Calculated properties

| compound | space group | system | theory | remark | result | lab value |
|---|---|---|---|---|---|---|
| Ra3Ge2Si2Se | #62 | - | r2SCAN+rVV10 | - | net magnetization 0.00 μB/atom | - |
| GeSi5C6 | #156 | - | r2SCAN+rVV10 | - | bulk modulus B_0 223 GPa | - |
| Sn4In3Pt3 | #229 | - | r2SCAN | - | net magnetization 0.00 μB/atom | - |
| cubic ZnTe | - | - | an optimally tuned hybrid with spin-orbit coupling | - | calculated band gap 2.35 eV | band gap = 2.3 eV (300 K) |
| Al6Ca4O13 | #217 | - | derived from HSE06, and from the study of self-trapping (r2SCAN, with the carrier's self-interaction removed), with any spin-orbit correction | - | calculated separation of the self-trapped hole level from the CBM (any SOC correction included in the gap) 3.42 eV | - |
| ZnGeO3 | #55 | - | r2SCAN+rVV10 | - | ρ 5.67 g/cm³; E_coh 4.51 eV/atom | - |
| Al2ZnCuLiS5 | #20 | phosphorus-for-sulfur substitution | the study of a defect (r2SCAN, against HSE06's band edges, with one trapped carrier's self-interaction removed) | - | defect formation energy at mid-gap under the most favorable growth conditions 0.12 eV | - |
| KZr4N5 | R-3m | - | r2SCAN+rVV10 | - | shear modulus 103 GPa; Young modulus 259 GPa | - |
| Cr2LiNaO7(100) slab | #63 | - | r2SCAN+rVV10 | the crystal distorts in a learned potential | ionization potential (semilocal DFT) 8.79 eV; CBM depth below vacuum (semi-local functional) 6.18 eV | - |
| CsZnAmS3 | Cmcm | - | r2SCAN | the magnetic order is undecided | maximum local magnetic moment 5.87 μB; saturation magnetic polarisation J_s 0.41 T; energy of the lowest non-ferromagnetic order relative to the ferromagnetic state 0.0 meV per magnetic atom | - |
| ordered PdTe1.5S0.5(100) slab | #8 | - | RPBE | relaxed again to a volume 9% larger than its try's | O adsorption energy (RPBE) 1.31 eV; OH adsorption energy using the revised PBE functional of Hammer, Hansen and Nørskov 1.00 eV; RPBE adsorption energy of O relative to that of OH 0.31 eV | - |
| LiGdAg3Ir3S8O32 | #5 | - | r2SCAN | - | volume 12.3 A^3/atom | - |